* LuSc3C2F4 in Cm: HSE06 E_form -2.61 eV/atom
* CuNiSr₂ in R3m, rhombohedral: BEEF-vdW (remark: doubtful: it includes the strain energy of another functional's geometry) E_form -0.12 eV/atom
* SrPb2SnO in P4/mmm: r2SCAN+rVV10 (remark: doubtful: it includes the strain energy of another functional's geometry) E_form -0.91 eV/atom
* Sn₅Se₅S in C2/m, monoclinic: optB88-vdW (remark: doubtful: it includes the strain energy of another functional's geometry) E_form -0.46 eV/atom
* Ru₃Co₅Ni₂ in Amm2, orthorhombic: PBEsol E_form 0.12 eV/atom
* Ti₂ZrHfAs₂ in Cmcm, orthorhombic: PBEsol E_form -1.02 eV/atom
* Ga₃PtRu₂ in Cmmm, orthorhombic: WC (remark: doubtful: it includes the strain energy of another functional's geometry) E_form -0.48 eV/atom
* NiCoAs in P-62m, hexagonal: AM05 (remark: doubtful: it includes the strain energy of another functional's geometry) E_form -0.15 eV/atom
* NiI₃ in R-3, rhombohedral, two-dimensional structure, 1-layer: r2SCAN+D3(BJ) E_form -0.37 eV/atom
* K3ScH5F in P1: r2SCAN E_form -0.91 eV/atom
* CoSc₅ in C2/m, monoclinic: vdW-DF2 (remark: doubtful: it includes the strain energy of another functional's geometry) E_form -0.14 eV/atom
* LaCuHf2N4 in Cmcm: vdW-DF-cx (remark: doubtful: it includes the strain energy of another functional's geometry) E_form -1.69 eV/atom
* BiIn₂IrO₈ in Cmmm, orthorhombic: mBEEF (remark: not the ground state; doubtful: it includes the strain energy of another functional's geometry) E_form -1.24 eV/atom
* RuLi₃Na₂O₄ in C2, monoclinic: HSE06 E_form -1.56 eV/atom
* Sn₂Cu in Pnma, orthorhombic: HSE06 (remark: doubtful: it includes the strain energy of another functional's geometry) E_form 0.07 eV/atom
* ordered MoSe₁.₅Te₀.₅ in P2/m, monoclinic, two-dimensional structure, 1-layer: LDA (remark: doubtful: it includes the strain energy of another functional's geometry) E_form -0.57 eV/atom
* AlGa₄PSb₄ in R3m, rhombohedral: PET-OMAD-S (machine-learned potential) E_form -0.14 eV/atom
* Ga₃Al₂N₃As₂ in C2, monoclinic: PET-MAD-S 1.6 (machine-learned potential) E_form -0.55 eV/atom
* TiVNi2Si4 in I4/mmm: AM05 (remark: doubtful: it includes the strain energy of another functional's geometry) E_form -0.56 eV/atom
* SnPd₂P in Pnma, orthorhombic: optB86b-vdW (remark: doubtful: it includes the strain energy of another functional's geometry) E_form -0.45 eV/atom
* Al₂AuTi₃ in P4/mmm, tetragonal: HSE06 (remark: doubtful: it includes the strain energy of another functional's geometry) E_form -0.41 eV/atom
* Cu₈V₃Nb in C2/m, monoclinic: PBEsol (remark: doubtful: it relaxed to a cell whose proportions differ from the given one's by over 8%) E_form 0.11 eV/atom
* ordered HfS₁.₄Se₀.₆ in Cm, monoclinic: r2SCAN+rVV10+SOC (remark: doubtful: it includes the strain energy of another functional's geometry) E_form -1.78 eV/atom
* Y₃N₂ in R-3m, rhombohedral: PBEsol E_form -1.46 eV/atom
* Ag2In2SSe3 in C2: rSCAN (remark: doubtful: it includes the strain energy of another functional's geometry) E_form -0.54 eV/atom
* Zr8SnSi3Ge4 in Cm: PBEsol E_form -0.89 eV/atom
* BaPt4Si4 in I4/m: optPBE-vdW (remark: doubtful: it includes the strain energy of another functional's geometry) E_form -0.75 eV/atom
* CoPTe in Pmn2₁, orthorhombic: r2SCAN E_form -0.25 eV/atom
* Al₃Pt₃ZrHf₂ in Amm2, orthorhombic: PET-MAD-S 1.6 (machine-learned potential) (remark: doubtful: it relaxed to a cell whose proportions differ from the given one's by over 8%) E_form -1.13 eV/atom
* Ir₂Si in Pnma, orthorhombic: LDA (remark: doubtful: it includes the strain energy of another functional's geometry) E_form -0.50 eV/atom
* TlBaSb in P6₃mc, hexagonal: WC (remark: doubtful: it includes the strain energy of another functional's geometry) E_form -0.74 eV/atom
* GaFe₅Ti₄ in P4/mmm, tetragonal: HSE06 (remark: doubtful: it includes the strain energy of another functional's geometry) E_form 0.06 eV/atom